{"compound": "HoInSnCl6", "space_group": "P312", "method": "r2SCAN+rVV10", "hole mass (in the ab plane) [m_e]": 1.2, "hole mass (along c) [m_e]": 3.5}
{"compound": "layered perovskite distrontium iridium tetroxide", "method": "r2SCAN meta-GGA", "states at the Fermi level [per eV per atom]": 0.34}
{"compound": "RaCuTe2O7", "space_group": "Ama2", "method": "HSE06 hybrid DFT", "computed least direct gap [eV]": 3.73, "computed band gap with spin-orbit coupling [eV]": 3.62}
{"compound": "tetragonal BaCuMg", "space_group": "I4/mmm", "method": "r2SCAN meta-GGA", "states at the Fermi level [per eV per atom]": 0.81}
{"compound": "Mg2Ir5AlB2", "space_group": "P4/mbm", "method": "r2SCAN meta-GGA", "interband ε2 (0.5 eV)": 39, "interband ε2 (0.75 eV)": 46, "interband ε2 (1 eV)": 22, "interband ε2 (1.25 eV)": 12, "interband ε2 (1.5 eV)": 10, "interband ε2 (2 eV)": 14}
{"compound": "Cs3Cd2Cl7", "space_group": "I4/mmm", "method": "r2SCAN+rVV10", "field gradient Vzz (Cd) [×10²¹ V/m²]": -2.33, "field gradient's asymmetry (Cd)": 0.00}
{"compound": "orthorhombic AuPd₂V", "space_group": "Pmmm", "method": "r2SCAN meta-GGA", "bulk modulus [GPa]": 171}
{"compound": "CaMg2Pd2Sn2", "space_group": "R-3m", "method": "r2SCAN meta-GGA", "volume [Å³/atom]": 21.7}